At the CCSD(T)//PBE0-D3(BJ) level, the gas-phase reaction NbF4(OH) → NbF4 + OH (remark: not checked against measurements) shows a bond dissociation energy at 298 K (as an enthalpy) of 418.7 kJ mol⁻¹.